Pt<sub>5</sub>ScGe [P4/mmm] was studied in r2SCAN, where its density of states N(E) averaged over approximately E<sub>F</sub> ± 0.4 eV equals 0.357 states/eV per atom.
ZnCuNiTi [F-43m] was studied in r2SCAN+rVV10, where its density of states N(E) averaged over approximately E<sub>F</sub> ± 0.4 eV equals 0.668 states/eV per atom.
Zr3O4 [Fmmm] was studied in v2-sregTM, where its density of states N(E) averaged over approximately E<sub>F</sub> ± 0.4 eV equals 0.242 states/eV per atom.
Within HSE06, a Sc<sub>i</sub> (q = 0) center in Bi<sub>2</sub>PtSc<sub>6</sub> [P31m] (27-atom host supercell) is found to have a density of states N(E) averaged over approximately E<sub>F</sub> ± 0.4 eV of 0.629 states/eV per atom.
A Sc<sub>Ti</sub> (q = 0) center (site 1 of 2) in Ti<sub>3</sub>Sc [Pmmn] (32-atom host supercell) was studied in r2SCAN, where its density of states N(E) averaged over approximately E<sub>F</sub> ± 0.4 eV equals 1.145 states/eV per atom.
A Ni<sub>Si</sub> (q = 0) center (next to 5 Ni, 2 Ru and 6 Si) in Ni<sub>3</sub>RuSi<sub>4</sub> [R3] (32-atom host supercell) was studied in optB86b-vdW, where its density of states N(E) averaged over approximately E<sub>F</sub> ± 0.4 eV equals 0.320 states/eV per atom.
A V<sub>Se</sub> (q = 0) center (site 2 of 9) in Sn<sub>3</sub>Ta<sub>2</sub>SSe<sub>9</sub> [P3m1] (45-atom host supercell) was studied in HSE06+D3(BJ), where its density of states N(E) averaged over approximately E<sub>F</sub> ± 0.4 eV equals 0.201 states/eV per atom.
Within rVV10, a P<sub>S</sub> center (site 3 of 4) in PtSSe [P3m1] (25% P doping) is found to have a density of states N(E) averaged over approximately E<sub>F</sub> ± 0.4 eV of 0.230 states/eV per atom.
A Cu<sub>i</sub> (q = 0) center in Cu<sub>2</sub>NiMg<sub>4</sub> [R-3m] (28-atom host supercell) was studied in AM05, where its density of states N(E) averaged over approximately E<sub>F</sub> ± 0.4 eV equals 0.381 states/eV per atom.
A V<sub>W</sub> (q = 0) center in Ti<sub>2</sub>WZr<sub>2</sub>C<sub>5</sub> [R3m] (40-atom host supercell) was studied in r2SCAN+SOC, where its density of states N(E) averaged over approximately E<sub>F</sub> ± 0.4 eV equals 0.222 states/eV per atom.
A Hf<sub>La</sub> center (site 1 of 2) in Zn<sub>8</sub>Ag<sub>3</sub>La<sub>3</sub> [C2/m] (1 of 6 replaced) was studied in HSE06, where its density of states N(E) averaged over approximately E<sub>F</sub> ± 0.4 eV equals 0.498 states/eV per atom.
Sb substituting for Te (site 5 of 5) in Zr4SnSe5Te5 [P3m1] (1 in 15) was studied in r2SCAN+D3(BJ), where its density of states N(E) averaged over approximately E<sub>F</sub> ± 0.4 eV equals 0.246 states/eV per atom.
A Co<sub>Mo</sub> (q = 0) center (next to 2 Co, 10 Mo and 2 Ti) in CoMo<sub>6</sub>Ti [C2/m] (24-atom host supercell) was studied in vdW-DF-C09, where its density of states N(E) averaged over approximately E<sub>F</sub> ± 0.4 eV equals 1.014 states/eV per atom, its spin polarisation near the Fermi level equals -7.37 %, its total spin moment per cell equals 5.867 μ_B and its largest on-site spin moment equals 1.300 μ_B.
Within WC, a vanadium atom occupying an Al lattice site in AlRu<sub>2</sub>Nb [Fm-3m] (1 of 8 replaced) is found to have a density of states N(E) averaged over approximately E<sub>F</sub> ± 0.4 eV of 0.263 states/eV per atom, a spin polarisation near the Fermi level of 21.77 %, a total spin moment per cell of 1.2 μ_B and a largest on-site spin moment of 0.858 μ_B.
Within r2SCAN, Zn<sub>4</sub>Cr<sub>3</sub>Hf<sub>5</sub>N<sub>4</sub> [Cm] is found to have a density of states N(E) averaged over approximately E<sub>F</sub> ± 0.4 eV of 0.420 states/eV per atom, a spin polarisation near the Fermi level of 8.39 % and a largest on-site spin moment of 2.695 μ_B.
A Zr<sub>W</sub> center (15-fold site) in W<sub>5</sub>Si<sub>3</sub> [C2/c] (1 of 20 replaced) was studied in r2SCAN, where its density of states N(E) averaged over approximately E<sub>F</sub> ± 0.4 eV equals 0.484 states/eV per atom.
Within PBEsol, a V<sub>Pd</sub> (q = 0) center (site 2 of 3) in InPd<sub>4</sub>La<sub>2</sub>Ge<sub>3</sub> [P-4m2] (30-atom host supercell) is found to have a density of states N(E) averaged over approximately E<sub>F</sub> ± 0.4 eV of 0.605 states/eV per atom.
Within BEEF-vdW, a Zn<sub>Fe</sub> center (next to 6 Al and 2 Ga) in ordered FeGa<sub>0.25</sub>Al<sub>0.75</sub> [Pmmm] (12.5% Zn doping) is found to have a density of states N(E) averaged over approximately E<sub>F</sub> ± 0.4 eV of 0.940 states/eV per atom, a spin polarisation near the Fermi level of -36.67 %, a total spin moment per cell of 2.635 μ_B and a largest on-site spin moment of 0.757 μ_B.
Within HSE12s, ZnNiPr [P-62m] (remark: doubtful: it relaxed to a cell whose proportions differ from the given one's by over 8%) is found to have a density of states N(E) averaged over approximately E<sub>F</sub> ± 0.4 eV of 0.555 states/eV per atom, a spin polarisation near the Fermi level of 2.30 % and a largest on-site spin moment of 2.056 μ_B.
A V<sub>Ca</sub> (q = 0) center in PdPt<sub>3</sub>Ca<sub>2</sub>Ge<sub>4</sub> [P-4m2] (30-atom host supercell) was studied in r2SCAN, where its density of states N(E) averaged over approximately E<sub>F</sub> ± 0.4 eV equals 0.459 states/eV per atom.
A Pt<sub>Ag</sub> center (13-fold site) in ZnAg<sub>4</sub>Mg<sub>2</sub>Ba [R-3m] (1 of 16 replaced) was studied in PBEsol, where its density of states N(E) averaged over approximately E<sub>F</sub> ± 0.4 eV equals 0.424 states/eV per atom.
A Mo<sub>Cr</sub> center (site 1 of 2) in Cr<sub>2</sub>Nb<sub>2</sub>HfN<sub>5</sub> [R3m] (1 of 8 replaced) was studied in r2SCAN (remark: doubtful: the cells may differ in a second way, such as a distortion that only some of them made, so their differences needn't come from the stated change), where its density of states N(E) averaged over approximately E<sub>F</sub> ± 0.4 eV equals 0.312 states/eV per atom, its spin polarisation near the Fermi level equals -4.29 % and its total spin moment per cell equals 15.56 μ_B.
A V<sub>F</sub> (q = 0) center in RuNa<sub>2</sub>F<sub>6</sub> [P-31m] (27-atom host supercell) was studied in HSE06, where its density of states N(E) averaged over approximately E<sub>F</sub> ± 0.4 eV equals 0.005 states/eV per atom, its total spin moment per cell equals 7 μ_B and its largest on-site spin moment equals 2.020 μ_B.
SnSi4C [Imm2] was studied in LDA, where its density of states N(E) averaged over approximately E<sub>F</sub> ± 0.4 eV equals 0.158 states/eV per atom.